Simulation summary

- Au6Zn6Ga (P6/mmm): DFT-r2SCAN Zn–Zn nearest-neighbor distance 2.62 angstrom, first-neighbor distance r(Au–Zn) 2.70 angstrom, first-neighbor distance r(Au–Ga) 3.01 angstrom
- TlTaOI4 (C2): r2SCAN+rVV10 shifted to the HSE06 gap refractive index along the b axis at 589 nm 2.92, n(589 nm) for E ⊥ bc 3.61, index of refraction along c at a wavelength of 589 nm 4.09
- Pd3PtAl3Ge (R3): DFT-r2SCAN C15 2.9 GPa
- Na6BaI8 (Fm-3m): DFT-HSE06 computed smallest direct band-gap energy Eg,dir 4.64 eV, computed band gap with SOC 4.28 eV, computed SOC-corrected minimum direct gap 4.28 eV
- Sc4In3Sn (Pmm2): DFT-r2SCAN product of resistivity and electron mean free path along the least favourable axis 27.2 ×10⁻¹⁶ Ω m²
- CaAs (P-62m): r2SCAN+rVV10 first-order pressure coefficient of the electronic gap -7.7 meV/GPa, computed dE_g/d ln V 0.40 eV, computed aV (lowest direct gap) -1.15 eV, bulk modulus B 51.6 GPa
- TlCuCoCl4 (I-4): DFT-HSE06 computed smallest direct band-gap energy Eg,dir 2.95 eV, computed band gap with SOC 2.89 eV
- Mg3Zr13 (Amm2): DFT-r2SCAN mean atomic volume 23.1 Å^3/atom
- FeNbTe5 (Cmcm): r2SCAN+rVV10 modulus of the Fe atomic spin moment with SO coupling 2.50 Bohr magnetons
- ScMgHf2N (P4/mmm): DFT-r2SCAN computed band gap with SOC 0.00 eV
- Hf2CrAl3 (P63/mmc): DFT-r2SCAN N(EF) including spin-orbit coupling 0.43 per eV per atom, cohesive energy Ec including the spin-orbit interaction 4.80 eV/atom
- Ag3SnCl8 (C222): r2SCAN+rVV10 E_form -0.87 eV/atom
- Y3Sb2Se (P-3m1): r2SCAN+rVV10 mean imaginary part of the interband dielectric function from 800 to 2500 nm 4.3
- Ca2ScPaN4 (P2/m): r2SCAN shifted to the HSE06 gap static index of refraction (electronic only) 2.55, high-frequency dielectric constant 6.53, refractive index n (λ = 589 nm) 2.78, static electronic birefringence 0.165, birefringence at 589 nm 0.217, photon energy at which the direct absorption coefficient reaches 1 μm⁻¹ 2.33 eV
- LaYO2(O2) (Cm): DFT-HSE06 computed electronic band gap 5.52 eV
- Mn2FeGaO6 (P1): r2SCAN+U electron occupation of the 4p subshell per gallium atom 0.7, Ga 4p-band center vs. VBM (occupied states) -5.37 eV, electron occupation of the 2p subshell per oxygen atom 5.1, O 2p-band center vs. VBM (occupied states) -4.10 eV